Relaxed structures from a DFT study of Zn on Hf's site near the interface of amorphous HfO2 on amorphous In3GaZn2O8

They can include metastable forms and reference structures, such as a clean host or a free molecule. Learned potentials proposed many of the starting structures, and made any amorphous part.

A periodic cell (Ga10Hf39In30O160Zn21, charge -2), relaxed in r2SCAN:
260
Lattice="11 0 0 0 11 0 0 0 26.6804" pbc="T T T"
In 1.699 9.247 0.231
O 4.308 5.741 0.308
O 5.005 0.037 0.511
Ga 0.83 4.08 0.738
O 3.446 8.262 0.715
In 9.606 1.835 0.946
O 10.508 5.402 0.916
Zn 5.051 1.901 1.07
O 0.379 7.796 1.119
O 6.99 5.308 1.435
Zn 6.89 7.401 1.412
O 7.391 9.648 1.465
O 8.836 7.341 1.582
In 9.598 9.389 1.786
In 1.888 0.955 1.945
O 0.581 2.61 1.916
In 4.857 9.512 1.934
O 0.693 10.22 1.89
O 1.934 5.051 1.98
In 3.656 6.511 2.101
Zn 7.205 0.436 2.22
In 8.877 5.272 2.344
O 3.563 2.172 2.417
Ga 0.723 6.46 2.391
O 9.218 0.405 2.479
O 6.422 2.292 2.505
Zn 5.923 4.129 2.476
O 9.142 3.206 2.774
O 5.375 7.617 2.76
O 3.124 10.42 2.924
Zn 3.024 3.809 3.298
O 2.105 7.349 3.277
O 4.598 5.033 3.478
O 5.787 10.729 3.517
O 10.505 5.935 3.663
In 1.529 9.259 3.689
Zn 4.234 0.858 3.83
O 10.258 9.098 3.883
Zn 7.742 2.436 3.976
In 0.006 3.388 3.993
O 0.689 1.285 4.278
O 7.897 5.628 4.25
In 9.95 0.131 4.527
In 5.787 6.593 4.681
In 9.25 7.385 4.685
O 1.869 3.971 4.799
O 7.297 8.122 4.852
O 8.017 0.71 4.959
In 6.649 9.974 5.303
O 3.503 1.359 5.488
O 7.093 3.112 5.702
O 9.83 3.68 5.661
O 3.848 6.932 5.655
O 1.851 9.323 5.743
Ga 8.124 4.668 5.878
In 1.546 1.147 6.246
In 2.646 5.272 6.241
O 4.753 9.735 6.292
O 6.364 5.551 6.399
O 10.66 0.053 6.542
Ga 3.367 8.495 6.503
O 9.952 7.932 6.556
Ga 4.278 0.431 6.905
Zn 5.552 3.612 6.896
In 7.676 1.433 7.001
Zn 0.345 9.194 7.009
O 7.473 10.354 7.195
O 5.6 1.582 7.399
O 3.888 4.275 7.52
O 8.866 5.325 7.468
O 1.059 5.543 7.499
In 10.622 3.989 7.705
O 2.75 0.293 7.889
O 0.9 2.265 7.947
Ga 9.224 7.06 7.968
O 9.144 2.322 8.106
Zn 6.484 6.062 8.237
O 2.876 8.116 8.235
In 10.368 0.585 8.633
O 6.422 4.063 8.808
O 7.631 7.574 8.773
O 0.526 9.769 8.883
Zn 1.529 6.756 9
In 7.064 9.664 9.086
O 10.468 7.016 9.318
Zn 5.482 1.311 9.416
Zn 2.178 1.941 9.374
In 2.666 9.79 9.54
In 4.413 4.489 9.583
O 4.997 10.399 9.57
O 7.354 1.201 9.695
O 9.098 10.035 9.746
O 4.044 2.462 9.843
In 8.095 3.358 9.806
O 10.116 4.229 9.831
O 5.432 6.41 9.9
O 2.758 5.701 10.223
Ga 10.537 8.801 10.35
O 10.497 1.185 10.616
O 2.37 0.474 10.739
O 1.39 8.036 10.682
Ga 9.885 5.926 10.839
In 3.94 7.201 11.149
O 6.664 9.108 11.112
O 8.107 5.258 11.225
In 7.208 7.13 11.156
In 8.558 0.516 11.286
O 1.732 2.959 11.263
O 9.31 7.69 11.463
O 3.601 9.161 11.581
Ga 5.204 10.146 11.57
In 10.665 3.018 11.679
O 8.555 2.653 11.798
Zn 0.863 0.418 11.947
In 3.695 1.938 11.885
O 4.164 4.111 12.05
In 2.114 4.846 12.073
O 10.943 9.721 12.116
O 5.552 0.911 12.177
O 10.952 5.183 12.194
O 5.556 6.805 12.596
In 1.484 8.342 12.761
Zn 8.176 4.174 12.972
O 2.782 6.621 13.125
O 8.106 10.638 13.053
Ga 5.071 5.137 13.266
O 10.976 1.558 13.362
O 2.788 0.93 13.506
In 9.49 8.988 13.543
O 5.299 9.87 13.638
O 6.493 4.144 13.781
O 10.905 7.397 13.807
O 1.406 4.033 13.964
Zn 6.025 8.103 14.043
O 7.892 7.784 14.093
Hf 6.492 0.441 14.205
O 9.402 4.322 14.441
Hf 10.989 5.532 14.434
Zn 3.523 10.302 14.394
Hf 1.582 2.171 14.57
O 2.341 8.747 14.664
O 5.293 1.927 15.024
O 4.343 5.296 14.967
Zn 10.085 0.771 15.07
O 10.893 9.996 15.183
Hf 3.187 6.952 15.341
O 8.2 0.601 15.373
Zn 8.213 6.737 15.631
O 4.909 8.015 15.65
Hf 5.928 3.879 15.763
O 1.515 5.894 15.867
O 2.867 2.668 16.06
O 5.898 10.764 16.141
O 0.41 1.906 16.152
O 9.966 6.12 16.19
O 2.895 10.905 16.191
O 7.515 2.834 16.417
Zn 9.08 4.053 16.442
O 6.803 5.575 16.393
Hf 1.259 9.605 16.627
Hf 4.33 1.27 16.789
O 7.587 7.987 17.066
Hf 5.775 8.963 17.229
Hf 7.736 0.976 17.302
O 2.48 7.915 17.27
O 4.911 3.37 17.381
O 10.879 4.139 17.506
O 10.758 8.242 17.509
Hf 1.63 3.095 17.622
Hf 0.477 6.309 17.612
O 9.396 10.651 17.657
O 8.456 4.665 18.248
O 5.875 1.242 18.323
O 9.096 1.975 18.399
Hf 6.961 5.995 18.393
O 5.204 7.406 18.405
Hf 8.976 8.787 18.355
O 1.175 10.622 18.424
O 3.212 1.91 18.532
O 4.401 9.941 18.483
O 1.974 4.942 18.644
O 7.149 10.006 18.583
O 0.738 2.083 19.134
Hf 10.355 0.515 19.268
Hf 3.501 8.172 19.309
Hf 5.135 3.006 19.405
Hf 9.874 3.657 19.361
O 5.873 4.854 19.51
O 10.583 5.859 19.505
O 8.244 7.178 19.513
O 1.427 7.673 19.752
Hf 2.402 0.68 19.985
Hf 5.846 10.745 20.024
O 9.9 9.464 20.059
O 6.704 2.386 20.507
Hf 1.47 5.686 20.541
O 3.561 6.536 20.546
O 4.395 1.065 20.651
O 2.645 9.709 20.696
O 9.706 1.907 20.774
O 8.636 4.482 20.759
O 5.017 9.058 20.877
O 0.576 0.158 20.991
O 0.364 3.974 21.03
O 4.16 3.677 21.118
Hf 9.24 6.33 21.126
Hf 0.651 9.044 21.168
O 7.23 10.676 21.44
O 2.222 1.906 21.669
O 0.039 6.963 21.886
Hf 0.247 2.15 22.038
Hf 7.406 3.434 21.967
Hf 4.356 5.485 22.106
O 7.975 7.611 22.093
O 6.364 5.172 22.404
O 2.223 5.62 22.466
Hf 3.857 9.142 22.54
Hf 4.058 2.151 22.598
Hf 8.159 9.525 22.657
O 1.917 8.553 22.803
O 10.175 9.395 22.81
O 4.154 0.035 23.086
O 8.829 5.386 23.099
O 4.738 7.368 23.235
O 6.11 2.341 23.267
O 8.8 2.619 23.308
O 3.994 4.07 23.584
O 0.563 0.662 23.723
O 0.361 3.238 23.804
Hf 7.228 6.573 23.785
Hf 1.309 6.835 23.752
O 7.238 8.638 24.269
O 8.562 10.918 24.273
O 3.155 1.841 24.526
Hf 9.669 4.206 24.54
Hf 7.454 1.722 24.691
Hf 10.468 10.246 24.677
O 6.091 0.172 24.926
O 10.908 5.899 24.896
O 3.698 9.211 24.851
O 5.726 5.806 24.997
O 2.771 6.297 25.015
Hf 4.087 0.131 25.23
Hf 1.123 1.901 25.244
O 0.546 8.496 25.228
O 8.016 3.505 25.541
Hf 3.835 4.32 25.547
O 8.376 6.264 25.504
Hf 4.441 7.385 25.557
Hf 7.258 9.88 26.058
O 10.8 0.577 26.199
O 10.577 3.137 26.209
O 9.263 9.144 26.22
O 5.272 3.139 26.308
O 2.15 3.512 26.26
Zn 6.725 4.708 26.308
Hf 10.018 7.109 26.335
O 2.347 0.316 26.489
O 5.995 8.298 26.558
O 7.879 0.959 26.668

A periodic cell (Ga10Hf39In30O160Zn21, charge -1, net moment 1 μB), relaxed in r2SCAN:
260
Lattice="11 0 0 0 11 0 0 0 26.6804" pbc="T T T"
In 1.699 9.235 0.235
O 4.301 5.725 0.301
O 5.008 0.018 0.504
Ga 0.825 4.066 0.739
O 3.449 8.249 0.708
In 9.603 1.818 0.948
O 10.502 5.385 0.904
Zn 5.049 1.883 1.068
O 0.379 7.779 1.112
O 6.987 5.292 1.429
Zn 6.886 7.385 1.41
O 7.393 9.637 1.46
O 8.834 7.326 1.558
In 9.598 9.373 1.784
O 0.575 2.594 1.909
In 4.854 9.501 1.937
O 0.694 10.204 1.891
In 1.883 0.943 1.955
O 1.93 5.037 1.981
In 3.657 6.495 2.099
Zn 7.205 0.417 2.234
In 8.875 5.264 2.34
O 3.561 2.16 2.415
Ga 0.726 6.449 2.39
O 9.218 0.39 2.477
O 6.424 2.277 2.497
Zn 5.921 4.115 2.478
O 9.143 3.198 2.775
O 5.376 7.605 2.756
O 3.124 10.408 2.925
Zn 3.024 3.795 3.303
O 2.108 7.338 3.273
O 4.598 5.022 3.479
O 5.787 10.714 3.522
O 10.502 5.928 3.657
In 1.532 9.246 3.696
Zn 4.236 0.848 3.827
O 10.259 9.088 3.883
Zn 7.74 2.432 3.97
In 0.003 3.386 3.993
O 7.898 5.627 4.248
O 0.69 1.282 4.273
In 9.954 0.123 4.523
In 5.788 6.588 4.68
In 9.253 7.378 4.693
O 1.866 3.961 4.805
O 7.298 8.117 4.859
O 8.019 0.704 4.954
In 6.653 9.968 5.313
O 3.504 1.363 5.482
O 7.096 3.113 5.695
O 9.832 3.682 5.667
O 3.852 6.932 5.659
O 1.858 9.321 5.75
Ga 8.129 4.669 5.877
In 1.547 1.162 6.242
In 2.645 5.272 6.237
O 4.758 9.74 6.304
O 6.368 5.549 6.401
O 10.664 0.062 6.543
Ga 3.375 8.495 6.51
O 9.955 7.941 6.561
Ga 4.281 0.442 6.898
Zn 5.556 3.618 6.89
In 7.685 1.439 6.984
Zn 0.348 9.204 7.009
O 7.481 10.362 7.204
O 5.609 1.586 7.398
O 3.888 4.272 7.517
O 8.867 5.337 7.469
O 1.063 5.55 7.505
In 10.621 3.998 7.707
O 2.759 0.315 7.895
O 0.898 2.272 7.951
Ga 9.229 7.07 7.973
O 9.138 2.328 8.115
Zn 6.5 6.072 8.233
O 2.892 8.126 8.248
In 10.371 0.596 8.633
O 6.428 4.072 8.813
O 7.639 7.587 8.79
O 0.534 9.781 8.887
Zn 1.536 6.765 8.996
In 7.075 9.688 9.099
O 10.471 7.028 9.329
Zn 5.488 1.323 9.404
Zn 2.194 1.95 9.363
In 2.676 9.809 9.539
In 4.422 4.504 9.571
O 5 10.412 9.598
O 7.353 1.195 9.723
O 4.055 2.477 9.845
In 8.095 3.356 9.812
O 10.114 4.239 9.837
O 9.11 10.046 9.761
O 5.439 6.429 9.894
O 2.771 5.712 10.225
Ga 10.55 8.811 10.346
O 10.498 1.199 10.618
O 2.382 0.488 10.747
O 1.409 8.045 10.684
Ga 9.887 5.936 10.843
In 7.209 7.146 11.142
In 3.941 7.229 11.128
O 6.691 9.14 11.138
O 8.11 5.272 11.237
In 8.568 0.518 11.305
O 1.743 2.974 11.268
O 9.316 7.705 11.478
O 3.608 9.179 11.608
Ga 5.215 10.164 11.584
In 10.673 3.035 11.671
O 8.562 2.659 11.809
Zn 0.861 0.429 11.929
In 3.704 1.955 11.877
O 4.182 4.123 12.063
In 2.131 4.861 12.07
O 10.951 9.73 12.115
O 5.572 0.937 12.212
O 10.967 5.203 12.196
O 5.55 6.83 12.589
In 1.494 8.359 12.758
Zn 8.177 4.181 12.974
O 2.778 6.636 13.148
O 8.142 10.666 13.109
Ga 5.09 5.162 13.259
O 0.008 1.572 13.356
O 2.846 0.967 13.531
In 9.484 8.965 13.509
O 5.316 9.894 13.649
O 6.518 4.203 13.832
O 10.917 7.414 13.828
O 1.433 4.056 13.966
Zn 6.025 8.121 14.037
O 7.887 7.778 14.097
Hf 6.506 0.482 14.192
O 9.441 4.297 14.419
Hf 0.003 5.539 14.42
Zn 3.536 10.311 14.393
Hf 1.606 2.193 14.559
O 2.329 8.774 14.674
Zn 10.088 0.805 15.037
O 4.346 5.311 14.974
O 5.378 1.984 15.099
O 10.879 10.033 15.187
Hf 3.169 6.972 15.337
O 8.195 0.835 15.375
O 4.893 8.03 15.645
Zn 8.198 6.756 15.651
Hf 5.857 3.958 15.788
O 1.504 5.899 15.874
O 0.44 1.929 16.148
O 2.898 2.684 16.059
O 5.946 10.775 16.131
O 9.938 6.086 16.202
O 2.918 10.911 16.197
Zn 9.144 4.093 16.408
O 6.77 5.622 16.439
O 7.552 2.975 16.551
Hf 1.251 9.62 16.605
Hf 4.329 1.286 16.804
O 7.561 8.034 17.044
Hf 5.754 9.001 17.21
Hf 7.735 0.973 17.329
O 2.473 7.918 17.268
O 4.904 3.424 17.428
O 10.857 4.121 17.523
O 10.745 8.239 17.48
Hf 1.627 3.088 17.611
Hf 0.482 6.314 17.625
O 9.373 10.642 17.636
O 8.35 4.558 18.23
O 5.871 1.258 18.321
Hf 8.965 8.775 18.332
O 9.1 1.948 18.421
Hf 6.828 6.05 18.425
O 5.195 7.413 18.402
O 1.16 10.625 18.407
O 3.202 1.904 18.527
O 4.39 9.947 18.476
O 1.955 4.94 18.638
O 7.141 10.021 18.587
O 0.73 2.077 19.131
Hf 10.356 0.483 19.264
Hf 3.461 8.177 19.301
Hf 5.125 3.008 19.435
Hf 9.919 3.598 19.396
O 10.545 5.821 19.481
O 8.227 7.128 19.465
O 5.82 4.892 19.581
O 1.389 7.651 19.717
Hf 2.398 0.672 19.989
O 9.884 9.443 20.041
Hf 5.839 10.735 20.037
O 6.7 2.404 20.515
Hf 1.454 5.677 20.545
O 3.532 6.546 20.532
O 4.389 1.064 20.645
O 8.603 4.466 20.684
O 2.628 9.687 20.671
O 9.717 1.889 20.779
O 5.006 9.054 20.87
O 0.567 0.132 20.984
O 0.349 3.956 21.033
O 4.109 3.66 21.114
Hf 9.227 6.3 21.116
Hf 0.633 9.023 21.166
O 7.226 10.666 21.443
O 2.211 1.88 21.674
O 0.032 6.934 21.86
Hf 7.425 3.433 21.985
Hf 0.245 2.115 22.068
Hf 4.354 5.473 22.081
O 7.973 7.587 22.07
O 6.357 5.151 22.406
O 2.221 5.605 22.454
Hf 3.851 9.121 22.543
Hf 4.057 2.143 22.608
Hf 8.155 9.503 22.653
O 1.91 8.534 22.785
O 10.173 9.371 22.799
O 4.143 0.022 23.077
O 8.817 5.327 23.05
O 4.732 7.346 23.216
O 6.116 2.329 23.255
O 8.819 2.59 23.304
O 4.002 4.067 23.575
O 0.559 0.646 23.721
O 0.37 3.225 23.808
Hf 7.225 6.549 23.779
Hf 1.316 6.816 23.755
O 7.235 8.611 24.256
O 8.562 10.891 24.262
O 3.158 1.833 24.525
Hf 9.668 4.193 24.544
Hf 7.459 1.696 24.683
Hf 10.466 10.223 24.678
O 3.703 9.192 24.836
O 6.09 0.153 24.915
O 10.91 5.881 24.879
O 5.732 5.799 24.998
O 2.771 6.281 25.008
Hf 4.086 0.114 25.227
O 0.55 8.477 25.222
Hf 1.122 1.882 25.252
O 8.002 3.491 25.517
Hf 3.827 4.304 25.542
O 8.398 6.225 25.463
Hf 4.444 7.369 25.56
Hf 7.256 9.865 26.057
O 10.798 0.551 26.195
O 10.566 3.115 26.203
O 9.26 9.123 26.208
O 5.262 3.126 26.307
O 2.141 3.499 26.256
Zn 6.711 4.676 26.309
Hf 10.021 7.093 26.328
O 2.347 0.301 26.484
O 6 8.282 26.551
O 7.884 0.943 26.652

A periodic cell (Ga10Hf39In30O160Zn21, charge +3, net moment 1 μB), relaxed in r2SCAN:
260
Lattice="11 0 0 0 11 0 0 0 26.6804" pbc="T T T"
O 7.896 0.887 0.035
In 1.715 9.227 0.249
O 4.363 5.729 0.32
O 5.064 0.019 0.534
Ga 0.834 4.071 0.745
O 3.466 8.244 0.712
In 9.641 1.808 0.948
O 10.491 5.383 0.913
Zn 4.992 1.894 1.067
O 0.365 7.781 1.135
O 7.012 5.311 1.415
Zn 6.896 7.371 1.449
O 7.43 9.6 1.478
O 8.823 7.333 1.593
In 9.667 9.355 1.777
O 0.575 2.596 1.924
In 4.801 9.496 1.944
O 0.707 10.204 1.906
In 1.884 0.943 1.968
O 1.926 5.053 1.979
Zn 7.162 0.448 2.068
In 3.642 6.497 2.088
O 3.554 2.158 2.429
Zn 5.899 4.123 2.403
In 8.879 5.235 2.358
Ga 0.716 6.449 2.421
O 9.167 0.356 2.457
O 6.414 2.276 2.479
O 9.129 3.171 2.79
O 5.378 7.611 2.753
O 3.123 10.413 2.956
Zn 3.013 3.802 3.291
O 2.105 7.342 3.291
O 4.598 5.018 3.461
O 5.812 10.727 3.452
O 10.471 5.93 3.671
In 1.525 9.249 3.719
Zn 4.245 0.852 3.835
O 10.244 9.077 3.89
Zn 7.698 2.389 3.954
In 10.996 3.336 3.992
O 0.661 1.24 4.271
O 7.855 5.607 4.27
In 9.909 0.103 4.519
In 5.739 6.568 4.657
In 9.216 7.379 4.691
O 1.843 3.969 4.779
O 7.245 8.07 4.932
O 7.979 0.696 4.958
In 6.617 9.952 5.282
O 3.483 1.367 5.481
O 7.056 3.097 5.711
O 9.807 3.627 5.663
O 3.827 6.944 5.673
Ga 8.149 4.614 5.84
O 1.831 9.36 5.772
In 1.518 1.083 6.237
In 2.608 5.29 6.185
O 4.723 9.758 6.282
O 6.238 5.459 6.405
O 10.601 0.033 6.54
Ga 3.343 8.51 6.526
O 9.917 7.912 6.566
Ga 4.258 0.454 6.897
Zn 5.536 3.611 6.878
In 7.654 1.407 6.982
Zn 0.3 9.18 7.002
O 7.401 10.354 7.199
O 5.566 1.638 7.409
O 8.796 5.321 7.432
O 3.874 4.277 7.487
O 1.052 5.485 7.503
In 10.572 3.954 7.701
O 2.745 0.311 7.91
O 0.836 2.227 7.924
Ga 9.153 7.049 7.96
O 9.068 2.319 8.129
Zn 6.389 6.063 8.222
O 2.815 8.121 8.253
In 10.323 0.581 8.614
O 6.328 4.081 8.815
O 7.543 7.563 8.763
O 0.495 9.767 8.88
Zn 1.465 6.748 8.977
In 7.032 9.69 9.108
O 10.413 6.992 9.307
Zn 5.426 1.324 9.434
Zn 2.126 1.943 9.352
In 2.64 9.811 9.54
In 4.328 4.485 9.62
O 4.993 10.397 9.594
O 7.29 1.155 9.738
In 7.99 3.335 9.801
O 10.02 4.229 9.805
O 9.06 10.012 9.77
O 3.986 2.452 9.856
O 5.289 6.455 9.852
O 2.65 5.701 10.213
Ga 10.508 8.786 10.281
O 10.419 1.151 10.602
O 1.288 8.041 10.739
O 2.293 0.474 10.757
Ga 9.784 5.875 10.826
In 7.022 7.1 11.037
O 1.65 2.99 11.137
O 7.974 5.252 11.172
In 3.775 7.22 11.15
O 6.712 9.172 11.224
In 8.508 0.504 11.318
O 9.186 7.641 11.366
In 10.595 3.023 11.575
O 3.567 9.196 11.558
Ga 5.164 10.165 11.574
O 8.465 2.663 11.81
Zn 0.774 0.375 11.922
In 3.542 1.97 11.906
O 4.073 4.134 12.005
In 2.009 4.837 12.069
O 5.451 0.956 12.241
O 10.835 5.155 12.23
O 10.791 9.694 12.215
O 5.439 6.796 12.56
In 1.258 8.236 12.831
Zn 7.963 4.197 12.924
O 2.681 6.651 13.119
O 10.807 1.62 13.234
Ga 4.968 5.134 13.239
In 9.179 8.658 13.201
O 8.216 10.717 13.254
O 2.598 1.034 13.549
O 5.212 9.935 13.665
O 6.293 4.028 13.832
O 1.403 3.939 13.896
O 10.71 7.312 13.952
Zn 5.854 8.122 13.992
O 7.681 7.733 14.147
Hf 6.325 0.567 14.208
Zn 3.359 10.364 14.279
O 8.96 4.847 14.425
Zn 9.708 0.569 14.46
Hf 10.924 5.337 14.527
Hf 1.236 2.071 14.707
O 2.151 8.817 14.672
O 4.222 5.322 14.96
O 5.121 1.931 15.167
O 8.076 1.117 15.325
Hf 3.095 7.053 15.339
O 0.39 0.153 15.446
Zn 8.213 6.53 15.519
O 10.7 3.259 15.659
O 4.858 8.021 15.662
Hf 5.605 3.973 15.792
O 1.483 5.938 15.843
O 6.043 10.77 16.141
O 3.141 10.668 16.24
O 2.485 2.288 16.264
Zn 8.983 3.88 16.283
O 6.703 5.508 16.421
O 9.967 6.062 16.445
O 7.328 2.868 16.496
Hf 1.314 9.792 16.658
Hf 4.32 1.119 16.903
O 7.627 7.946 17.03
Hf 5.83 8.955 17.174
O 2.518 7.876 17.284
O 10.853 8.362 17.339
Hf 7.796 0.927 17.358
O 4.494 3.47 17.415
O 0.341 4.144 17.605
O 9.48 10.684 17.573
Hf 0.696 6.466 17.674
Hf 2.186 3.328 17.934
O 8.715 4.736 18.014
O 5.956 1.283 18.321
O 9.202 2.032 18.314
Hf 7.007 6.105 18.336
Hf 9.055 8.8 18.278
O 5.322 7.415 18.439
O 4.514 9.952 18.478
O 7.254 10.042 18.533
O 1.308 10.678 18.458
O 3.401 1.8 18.698
O 2.25 5.218 18.749
O 0.926 2.139 19.107
Hf 10.486 0.556 19.226
Hf 10.134 3.66 19.319
O 6.074 4.759 19.318
Hf 3.585 8.178 19.344
Hf 5.256 2.975 19.47
O 10.704 5.856 19.468
O 8.372 7.19 19.46
O 1.475 7.717 19.71
O 10.022 9.502 19.949
Hf 2.504 0.66 20.118
Hf 5.938 10.719 20.052
O 6.83 2.375 20.523
O 8.692 4.47 20.555
Hf 1.544 5.777 20.634
O 9.848 1.957 20.7
O 3.637 6.631 20.665
O 2.719 9.689 20.717
O 4.53 1.033 20.757
O 5.096 9.066 20.892
O 0.636 0.176 21.005
O 0.48 3.999 21.012
O 4.272 3.693 21.112
Hf 9.315 6.292 21.073
Hf 0.694 9.062 21.176
O 7.361 10.648 21.409
O 2.307 1.926 21.729
O 0.104 6.967 21.86
Hf 7.575 3.454 21.951
Hf 0.322 2.152 22.071
O 8.074 7.566 22.076
Hf 4.413 5.487 22.191
O 6.43 5.154 22.347
O 2.28 5.614 22.527
Hf 4.164 2.142 22.649
Hf 3.919 9.115 22.573
Hf 8.22 9.48 22.655
O 1.971 8.548 22.808
O 10.231 9.393 22.786
O 8.871 5.256 22.996
O 4.18 0.018 23.119
O 6.224 2.353 23.244
O 8.916 2.56 23.291
O 4.827 7.346 23.259
O 4.063 4.048 23.613
O 0.612 0.658 23.727
Hf 7.28 6.522 23.746
O 0.443 3.243 23.818
Hf 1.369 6.847 23.8
O 7.274 8.587 24.254
O 8.603 10.867 24.287
Hf 9.727 4.183 24.546
O 3.232 1.838 24.571
Hf 7.516 1.687 24.656
Hf 10.525 10.232 24.677
O 6.136 0.157 24.919
O 10.957 5.881 24.89
O 3.77 9.173 24.851
O 5.791 5.781 24.989
O 2.829 6.292 25.042
O 0.587 8.475 25.235
Hf 4.127 0.1 25.252
Hf 1.18 1.886 25.26
O 8.451 6.176 25.429
O 8.066 3.443 25.529
Hf 3.859 4.297 25.58
Hf 4.51 7.356 25.564
Hf 7.305 9.837 26.001
O 10.836 0.552 26.203
O 10.612 3.109 26.207
O 9.296 9.105 26.216
O 2.178 3.493 26.296
Zn 6.779 4.664 26.287
Hf 10.045 7.074 26.322
O 5.307 3.151 26.355
O 2.386 0.283 26.507
O 6.061 8.287 26.587
